## monoclinic ZrO$_2$ [P2$_1$/c], pair made of aluminum incorporated on the zirconium sublattice and an oxygen vacancy, charge 0, spin 1/2, on the O site with 3 Zr at a mean 2.09 Å, about C1 symmetry, nucleus: Zr with 6 O at 2.04 to 2.29 Å, 3.45 Å from the atom with the most spin
HSE06 results
remark: hardly checked against measurements for such a metal; much of the isotropic part may be the PAW potential's error; the isotropic part is numerically unsure by about 3 MHz; the orbital term is left out, and may be large; the isotropic part lacks core polarization
a$_{iso}$(⁹¹Zr): -53.2 MHz